silicon-I, Zn at a substitutional site adjacent to a lattice vacancy, charge -1, spin 1/2, about Cs symmetry, nucleus: Si with 4 Si at 2.35 to 2.36 Å, 8.74 Å from the atom with the most spin, mean of 2 alike
functional: DD-PBE0 on HSE06 geometries
remark: the isotropic part lacks core polarization
²⁹Si isotropic hf coupling (Axx + Ayy + Azz)/3: -10.3 MHz
axial component b of the ²⁹Si hyperfine tensor (A∥ = a + 2b): -2.67 MHz

4H-SiC (space group P63mc), interstitial Fe, 4H polytype, charge +1, spin 3/2, about C3v symmetry, nucleus: Si with 4 C at 1.86 to 1.94 Å and 1 Fe at 2.48 Å, 2.48 Å from the atom with the most spin, mean of 3 alike
functional: PBEsol on HSE06 geometries
remark: the isotropic part lacks core polarization
²⁹Si isotropic hf coupling (Axx + Ayy + Azz)/3: -6.00 MHz
axial component b of the ²⁹Si hyperfine tensor (A∥ = a + 2b): 0.71 MHz

beta-silicon nitride, Ti on the Si site, charge -2, spin 1, about Cs symmetry, nucleus: Si with 4 N at 1.64 to 1.74 Å, 3.17 Å from the atom with the most spin
functional: r2SCAN on HSE06 geometries
remark: the isotropic part lacks core polarization
²⁹Si isotropic hf coupling (Axx + Ayy + Azz)/3: -11.4 MHz
axial component b of the ²⁹Si hyperfine tensor (A∥ = a + 2b): -0.71 MHz

sinoite (disilicon dinitride oxide), Zn on the Si site, charge -1, spin 1/2, about C1 symmetry, nucleus: Si with 1 O at 1.62 Å and 3 N at 1.71 to 1.73 Å, 1.73 Å from the atom with the most spin, the higher in isotropic coupling's size of 2 such
functional: HSE06
remark: the isotropic part lacks core polarization
²⁹Si isotropic hf coupling (Axx + Ayy + Azz)/3: 29.8 MHz
axial component b of the ²⁹Si hyperfine tensor (A∥ = a + 2b): -0.45 MHz